DFT results

Calculations on the (001) surface of Ho5Os2Te2 (space group Cmcm) with DFT-r2SCAN yield a work function of 3.18 eV.